Calculated properties

Q: What does ωB97M-V/SMD//B3LYP-D4 give for Si–C bond hydrolysis of the low-k SiCOH model cluster Si(CH3)2(OH)-CH3 in liquid water (3 further explicit waters, in pure water, dissociative path) (remark: this method missed its lab check)?
A: The free energy of the pre-reaction complex with respect to the isolated reactants at 25 °C is 16.5 kJ mol⁻¹, the Gibbs energy of the first transition state relative to the separated reactants (Si-C breaks and 3 H transfers, 25 °C) is 205.7 kJ/mol, the G_INT − ΣG(isolated reactants) at 25 °C for the bond-broken intermediate with the vacated site unoccupied is 113.7 kJ mol⁻¹ and the relative free energy of the product complex (PC) at 25 °C, with the sum of the isolated reactants set to zero is -84.4 kJ mol⁻¹.

Q: What does TASK on r2SCAN geometries give for InP (space group F-43m) doped with S to 1.2×10²¹ cm⁻³ (6.25% substitution of P) (periodic array of neutral dopants, at the undoped r2SCAN+rVV10 lattice, no spin-orbit coupling) (remark: the same calculation in HSE06 missed its lab check)?
A: The Burstein–Moss shift of the undoped host at the same electron concentration in the rigid-band approximation is 0.973 eV, the optical effective mass of the undoped host in the rigid-band approximation at the same electron concentration is 0.311 m_0 and the ħω_p (unscreened, undoped host in the RBA, equal electron density) is 2.33 eV.

Task: estimate the transition-state theory with Eckart tunneling on PW6B95-D3(BJ)//ωB97X-D3(BJ) result for the gas-phase silylation Ir(acac)(cod) + Si2H6 → Ir(SiH3)(cod) + SiH3OC(CH3)(CHC(CH3)(O)) (acac: acetylacetonate, cod: 1,5-cyclooctadiene) (remark: not checked against measurements; a far lower saddle may exist).
Answer: log10 k at 100 °C (high-pressure limit, k in cm³ molecule⁻¹ s⁻¹) -23.4, log10 k at 200 °C (high-pressure limit, k in cm³ molecule⁻¹ s⁻¹) -20.3, log10 k at 300 °C (high-pressure limit, k in cm³ molecule⁻¹ s⁻¹) -19.3 and log10 k at 400 °C (high-pressure limit, k in cm³ molecule⁻¹ s⁻¹) -18.6

Task: estimate the r2SCAN + dilute-defect thermodynamics result for NbAl3 (I4/mmm) (0.2 at.% excess Nb, D022 structure) (remark: this method missed its lab check on diffusion in compounds).
Answer: effective activation energy for Al-vacancy-mediated diffusion in the basal plane at 300 °C (formation + migration) 2.66 eV, effective activation energy for diffusion in the basal plane via the Al antisite-vacancy pair at 300 °C (formation + migration) 12.76 eV and Q_eff (E_f + Em) for diffusion via Al interstitials, ⊥ c, 300 °C 5.43 eV

Q: What does ωB97M-V/SMD//B3LYP-D4 with no outer waters give for the aqueous [HfCl2(OH)3(H2O)]⁻ ion (octahedral, singlet)?
A: The IAO charge on Hf is 1.51 e, the average Cl ligand charge (IAO) is -0.61 e, the IAO charge per coordinated OH group (avg.) is -0.49 e, the IAO fragment charge of coordinated H2O is 0.17 e and the IAO partial charge of the most positively charged hydrogen atom is 0.438 e.

Task: estimate the r2SCAN meta-GGA result for an isolated Ru atom dissolved in borosilicate glass (B/Si = 4/15) (charge +1, Fermi level at mid-gap, mean over cells' lowest sites) (remark: not checked against measurements; the glass is a bond-switching model).
Answer: solution energy referenced to bulk Ru 4.83 eV and solution energy referenced to the isolated Ru atom -1.45 eV

Task: estimate the ωB97X-D3(BJ) result for gaseous CoCp2⁺ (singlet, cation of: bis(cyclopentadienyl)cobalt).
Answer: ZPE correction 4.720 eV

Task: estimate the CCSD(T)//ωB97X-D3(BJ) result for the gas-phase dissociative ionization e⁻ + ZnH(SiMe3) → Zn(SiMe3)⁺ + H + 2 e⁻ (remark: not checked against measurements).
Answer: 0 K thermochemical threshold energy 9.17 eV

Q: What does PBEsol (partly with r2SCAN force constants) + T-matrix and Boltzmann transport give for a substitutional manganese impurity at the germanium site in zinc blende Ge0.5Si0.5 (ordered model, neutral, 3 unpaired electrons) (remark: the same calculation in r2SCAN missed its lab check; leaves out scattering by the defect's spin or reorientation; rough, as its electronic state depends on the k-points; the real, disordered material conducts heat much less well)?
A: The threshold defect concentration (10% decrease in lattice thermal conductivity κ_lat, 300 K) is 5.6e+17 per cm³ and the threshold defect concentration (50% decrease in lattice thermal conductivity κ_lat, 300 K) is 1.5e+19 per cm³.

Task: estimate the r2SCAN+rVV10 result for the reaction Ir* + 2 HCl(g) + 2 CO(g) → IrCl2(CO)2(g) + H2(g) at the added Ir atom (originally bonded to 3 Ir) on Ir(111) carrying one adatom (1.59 nm² cell) (remark: not checked against measurements; a structure isn't fully relaxed).
Answer: energy of the overall reaction per atom removed -2.58 eV

Task: estimate the ωB97M(2)//PBE0-D3(BJ) result for the gas-phase reaction Si(NMe2)3(NEtMe) → Si(NHMe)(NMe2)3 + C2H4 (remark: not checked against measurements).
Answer: enthalpy of activation at 298 K (one step) 283.3 kJ mol⁻¹

Task: estimate the LAK on r2SCAN geometries result for an O atom (neighbours Ga at 1.81 Å (which has 4 O), In at 2.14 Å (6 O), In at 2.16 Å (4 O); 2.74 Å from the defect) at an O vacancy holding two H (charge 0; as two H on metals; the missing O was bonded to 2 In, 1 Ga and 1 Zn; nearest metals Zn at 1.9 Å, Ga at 2.1 Å, In at 2.5 Å, In at 3.1 Å and In at 3.6 Å) in a-In–Ga–Zn–O with cation ratio In:Ga:Zn = 3:2:1 (remark: such values missed their lab check; a learned potential made the glass).
Answer: ¹⁷O quadrupole coupling constant (C_Q) 4.39 MHz and quadrupolar asymmetry 0.42

Q: What does r2SCAN + Kubo-Greenwood on PBEsol geometries give for randomly placed interstitial N atoms in Cu (Fm-3m) (2.9 per 100 lattice sites, atoms at rest, averaged over directions) (remark: not checked against measurements)?
A: The ρ_res is 26.5 micro-ohm cm and the ratio of residual resistivity ρ0 to defect content is 9.2 μΩ cm per % of sites.

Task: estimate the LAK on r2SCAN geometries result for a Ga atom (with a share of the trapped electrons; neighbours O at 1.90, 1.92 and 1.94 Å; nearest metal Ga at 2.55 Å; 2.93 Å from the defect) at interstitial H (charge -1; as a hydroxyl; nearest metals Zn at 2.5 Å, Zn at 2.7 Å, Zn at 2.8 Å, Ga at 2.9 Å and Ga at 3.0 Å) in a-Ga-Zn-O (cation ratio Ga:Zn = 1:2) (remark: such values missed their lab check; a learned potential made the glass; it may ionize in a larger cell; metals trap two of the electrons, and in HSE06 such forms are almost never as stable as charge +1).
Answer: C_Q(⁷¹Ga) -17.6 MHz and quadrupolar asymmetry 0.48

Q: What does rev-vdW-DF2 give for an antiparallel bilayer of HfS2 in AbC AcB stacking (under a vertical pressure of 1 GPa, sites lettered from the bottom, anions in capitals) (remark: not checked against measurements; sensitive to the choice of valence shells)?
A: The van der Waals gap (distance between facing atomic planes) is 2.890 Å.

Task: estimate the r2SCAN+rVV10//rev-vdW-DF2 result for the elementary step SiCl3* → SiCl2* + Cl* at the Co/Si-terminated (110) surface of CoSi2 (remark: the same calculation in rev-vdW-DF2 missed its lab check).
Answer: forward barrier Ea,fwd, referenced to the adsorbed reactant 0.13 eV

Task: estimate the r2SCAN ΔSCF on HSE06 geometries result for a Si atom (bonded to 1 Si at 2.37 Å and 3 Ge at 2.40 to 2.41 Å; 8.0 Å into the Si0.25Ge0.75 from the interface) in a stack of SiO2 on fully relaxed (001) Si0.25Ge0.75 (remark: atoms' shifts narrowly missed their lab check; one small model of the interface; the alloy is an ordered stand-in; the frozen core made Si's shifts 12% too large in test molecules).
Answer: Si 2p BE shift (reference: mean peak position inside the Si0.25Ge0.75) 0.00 eV

Q: What does LC-ωPBE-D3(BJ)/SMD//B3LYP-D4 with no outer waters give for the aqueous conversion of [Cu(C4H4NO2)(H2O)4]⁺ (square pyramidal, doublet, ligand bound by 1 amide N) to [Cu(C4H4NO2)(H2O)3]⁺ (square planar, doublet, ligand bound by 1 amide N) (balanced by liquid water; ligand, in any protonation state: succinimidate) (remark: not checked against measurements)?
A: The Gibbs energy change under standard-state conditions at 25 °C is 6.0 kJ mol⁻¹.

Q: What does transition-state theory on optB88-vdW//r2SCAN+rVV10 give for the reaction AlMe3 → C3H8Al* + H* (by C-H scission; AlMe3 = trimethylaluminium) at a full inhibitor layer of acetic acid (bound by AcOH → C2H3O2* + ½ H2; 7.4 per nm²) on clean W(110) (1.48 nm² cell, gas at 10 Pa) (remark: not checked against measurements; the inhibitors move aside, over an unknown barrier; with estimated vibrations)?
A: The log10(k/s⁻¹) from the adsorbed state at 250 °C is -23.8.

Task: estimate the r2SCAN-D4/SMD//B3LYP-D4 result for the aqueous cleavage of the Si-C bond of SiF3-CH(SiH3)2 (a cluster model of SiC or SiCO) by HF (3 further explicit waters, etchant at 1 mol/L, associative path) (remark: this method missed its lab check; the change with temperature is unreliable).
Answer: log10(k_Eyring/s⁻¹) per bond at 80 °C with 1 mol/L etchant -8.8

Q: What does HSE06-D3(BJ) on r2SCAN+rVV10 geometries give for a bilayer of WSSe (S-W-Se from the bottom) in AbA CaC stacking (sites lettered from the bottom, anions in capitals) (remark: not checked against measurements; sensitive to the layer spacing, which this method didn't relax)?
A: The stacking energy relative to AbA BcB is 10.98 meV per unit cell.

Task: estimate the PBEsol on rescaled r2SCAN geometries (VASP) result for interstitial He atom at an intrinsic stacking fault (ISF) on (111) in Al (Fm-3m) (remark: not checked against measurements).
Answer: segregation energy for the most stable site in the planar fault, with negative values meaning binding -0.233 eV

Q: What does HSE06 hybrid DFT give for interstitial K in cubic Y2O3 (Ia-3) (remark: the carriers may be the host's own; a lower state may be missing; a further charge may be stable; this method missed its lab check)?
A: The most positive thermodynamically stable charge state is 1 e and the lowest stable defect charge state is 0.00 e.

Task: estimate the r2SCAN on HSE06 geometries result for an oxygen–silicon divacancy in sinoite (Si2N2O) (charge -3, spin 1/2, about C1 symmetry, nucleus: Si with 3 N at 1.74 to 1.76 Å, with the most spin) (remark: the isotropic part lacks core polarization).
Answer: ²⁹Si isotropic hyperfine coupling constant -1125 MHz and ²⁹Si dipolar hyperfine coupling T (A∥ = a_iso + 2T) -61.0 MHz

Task: estimate the r2SCAN meta-GGA result for (010) cleavage of HfO2 (P21/c) (baddeleyite structure, axes a < b < c, β = 100°) (remark: this method missed its lab check; may depend on the slab's thickness; the slab may have begun to change phase, so it may depend on the thickness; leaves out plastic flow and lattice trapping).
Answer: ideally brittle (Griffith) mode I toughness, minimised over crack front orientation 1.02 MPa m^0.5 and mode I critical stress intensity factor from the Griffith criterion, maximized over crack-front directions 1.10 MPa m^0.5

Q: What does DFT (PBEsol) give for Ag at the Σ3 (112)[1-10] symmetric tilt grain boundary (coherent twin) in bcc Mo (1.37 solute atoms per nm²) (remark: the same calculation in r2SCAN missed its lab check)?
A: The min. E_seg, E(most stable segregation site) − E(most stable site in bulk Mo) is -0.37 eV.

Task: estimate the ωB97M-V without VV10//ωB97X-D3(BJ) result for gaseous FeH2(CO)4 (name: tetracarbonyldihydridoiron) (remark: not checked against measurements).
Answer: orientationally averaged static electronic polarizability 12.9 Å^3

Task: estimate the transition-state theory on ωB97M-V//r2SCAN+rVV10 result for the reaction SiHCl3(g) + H* → SiHCl2* + HCl(g) (exchange with a surface group; the two bonds swap partners) at a surface Si atom on H/Si(110) (1.25 nm² cell) (remark: not checked against measurements).
Answer: log k (base 10, s⁻¹) referenced to the adsorbed state, T = 800 °C -0.3

Q: What does ωB97M(2)//PBE0-D3(BJ) give for the gas-phase reaction TaCl4(NMe2) → TaHCl4 + MeN=CH2 (remark: not checked against measurements)?
A: The molar enthalpy of reaction, Δ_rH_m, at 298 K is 215.6 kJ mol⁻¹.

Q: What does optB88-vdW//rev-vdW-DF2 give for Rh(acac)2* + O* → Rh(CH3C(O)CHC(CH2)O)(acac)* + OH* on Rh(111) (acac: acetylacetonate) (remark: this method puts whole depositions too far uphill)?
A: The ΔrE for separately adsorbed species is -0.10 eV.

Task: estimate the rev-vdW-DF2 result for CH3CH2CHCH2 adsorbed on Ru(10-11).
Answer: d(C_ads–Ru_surf), shortest 2.15 Å, d(H_ads–Ru_surf), shortest 2.01 Å, maximum C-H bond length within the adsorbate 1.15 Å and maximum C–C bond distance in the adsorbate 1.52 Å

Task: estimate the PBE0-D3(BJ)//ωB97X-D3(BJ) result for the gas-phase dissociative electron attachment e⁻ + Ir(O)H2 → Ir(O)H + H⁻ (remark: not checked against measurements).
Answer: 0 K thermochemical threshold energy 2.27 eV